MgZnIn2 (space group P4/mmm) was studied in r2SCAN meta-GGA, where its closest Mg–In contact distance equals 3.10 angstrom and its closest Zn–In contact distance equals 3.10 angstrom.
Within r2SCAN meta-GGA, Rh14IrCu (space group Amm2) is found to have a closest Rh–Ir contact distance of 2.65 angstrom, a first-neighbor distance r(Rh–Rh) of 2.66 angstrom and a closest Rh–Cu contact distance of 2.67 angstrom.
Within r2SCAN+rVV10, LuInI6 (space group C2) is found to have a closest In–I contact distance of 2.93 angstrom and a closest Lu–I contact distance of 2.97 angstrom.
MgFeTiO$_{4}$ (space group P4$_{1}$22, #91) was studied in r2SCAN+U, where its closest Ti–O contact distance equals 1.91 angstrom, its closest Fe–O contact distance equals 2.00 angstrom and its closest Mg–O contact distance equals 2.07 angstrom.